First-principles data

With hybrid DFT (HSE06), we obtain for interstitial H near the interface of nitrided SiO2 on Si(110) (d = 0.5 Å from interface 1 into a-SiO₂, bonding: 1 N (q = +1), 1 Si (q = -1)) (remark: one site in one model; one charge is only metastable; the H stays a proton, with its electrons on the stack's own atoms; this method missed its lab check; includes rebonding) a defect level for the vertical transition from charge 0 to +1, measured from the silicon valence band edge of 0.82 eV, a relaxation energy after the vertical transition from charge 0 to +1 of 0.79 eV and a configuration coordinate displacement ΔQ for the +1/0 transition of 3.8 amu^½ Å.